BEEF-vdW gives a neutral vacancy on the Sn sublattice (next to 3 Ge and 1 Si) in Sn5Ge6Si5 (space group P3m1) (64-atom cell) a density of states N(E) averaged over approximately EF ± 0.4 eV of 0.152 states/eV per atom.
MS-B86bl predicts that Ta2Co (space group I4/mcm) has a density of states N(E) averaged over approximately EF ± 0.4 eV of 0.902 states/eV per atom.
PBEsol predicts that a neutral Ni-on-In antisite (site 1 of 2) in NiIn2Te4 (space group I-4) (35-atom cell) has a density of states N(E) averaged over approximately EF ± 0.4 eV of 0.697 states/eV per atom.
PBEsol gives NiPd3Ti4 (space group Cm) a density of states N(E) averaged over approximately EF ± 0.4 eV of 1.103 states/eV per atom.
rev-vdW-DF2 predicts that ZrNbCN (space group P3m1) has a density of states N(E) averaged over approximately EF ± 0.4 eV of 0.226 states/eV per atom.
r²SCAN+rVV10 gives BaYMn4P4 (space group P4/mmm) a density of states N(E) averaged over approximately EF ± 0.4 eV of 0.422 states/eV per atom, a near-EF spin polarization of 3.32 % and a largest on-site spin moment of 2.146 μ_B.
mBEEF gives Mn5Si3-type Y5Si3 a density of states N(E) averaged over approximately EF ± 0.4 eV of 0.535 states/eV per atom.
HSE06 gives a neutral V vacancy in GeCr2VSe6 (space group R3) (40-atom cell) a density of states N(E) averaged over approximately EF ± 0.4 eV of 0.055 states/eV per atom, a near-EF spin polarization of 1.32 %, a net μ_spin per cell of 29 μ_B and a largest on-site spin moment of 3.180 μ_B.